crystal  space group  method  remark  result
YScTe  P4/nmm, no. 129  GGA-PBEsol  without LO-TO splitting  highest Γ-point phonon frequency 271 1/cm
Sc3Zn2Sn  P4/mmm, no. 123  SevenNet-0 (machine-learned potential)  -  G_Hill 12.74 GPa; Young's modulus E in the Hill approximation 36.16 GPa; c11 84.67 GPa; c12 71.46 GPa; c13 67.67 GPa; c33 91.27 GPa